Computed values

crystal, space group, functional, theoretical band gap [eV]
K₂Ti₂O₅ (potassium titanium oxide), C2/m, DD-RSH-CAM, 7.22